Computed values

We ran r2SCAN meta-GGA on SnMg$_{14}$Y in Amm2, #38 and found that its DOS(E$_F$) (with SOC) is 0.42 per eV per atom.
When Zn$_6$PdLa in P4/mmm, #123 is calculated with r2SCAN meta-GGA, the L* is 88, the CIELAB red-green coordinate a* is -4, the color parameter b* is 7 and the chroma C* is 8.
We ran r2SCAN meta-GGA on Ti$_2$GeSi in P2$_1$/m, #11 and found that its avg. Bader vol. (Ti) is 10.9 Å3, its avg. Bader vol. (Ge) is 20.4 Å3 and its avg. Bader vol. (Si) is 19.2 Å3.
When Ga$_2$In$_5$Sc$_4$ in P2/m, #10 is calculated with r2SCAN meta-GGA, the N(E$_F$) is 0.51 per eV per atom.
We ran HSE06 hybrid DFT on Cu$_2$NaFr$_2$Cl$_6$ in C2/m, #12 and found that its theoretical energy gap is 0.1 eV.
When SnCa$_4$S$_5$ in I4, #79 is calculated with r2SCAN meta-GGA, the G is 37.4 GPa, the Young modulus is 92.5 GPa, the Poisson ratio is 0.24, the D$_{calc}$ is 3.09 g/cc, the B is 58.3 GPa and the A^U is 0.52.
We ran r2SCAN meta-GGA on bcc Rb and found that its avg. Bader vol. (Rb) is 94.8 Å3.
We ran r2SCAN meta-GGA on Mg$_6$Ac$_2$Si$_3$ in P$\bar{6}$2m, #189 and found that its interband contribution to ε$_2$ at 3 eV is 20 and its interband contribution to ε$_2$ at 5 eV is 4.6.
We ran r2SCAN meta-GGA on Pt$_5$Rh$_4$Ti$_4$ in I4/m, #87 and found that its average net Bader charge per Ti atom is 1.58 e, its average net Bader charge per Rh atom is -0.54 e and its average net Bader charge per Pt atom is -0.84 e.
When WLuSr$_2$O$_6$ in C2/m, #12 is calculated with r2SCAN+U, the mean combined spin moment of each W atom and the polarization it induces is 1 μB.
We ran r2SCAN meta-GGA on Nb3ZnN in Cmcm and found that its Nb 4d orbital occupancy per atom is 4.2, its occupied Nb 4d band center relative to the Fermi level is -2.46 eV, its Zn 3d orbital occupancy per atom is 9.9, its occupied Zn 3d band center relative to the Fermi level is -7.39 eV, its N 2p orbital occupancy per atom is 4.0 and its occupied N 2p band center relative to the Fermi level is -6.03 eV.
When Al$_6$Fe in Cmcm, #63 is calculated with r2SCAN meta-GGA, the unscreened Drude ħω_p is 3.26 eV, the smallest eigenvalue of the unscreened plasma frequency tensor is 1.89 eV, the first (lowest) plasmon energy is 17.56 eV, the absorptance averaged over the solar spectrum in the opaque limit is 37 %, the daylight transmittance of a 10 nm film is 10 % and the width of the hyperbolic region is 0.00 eV.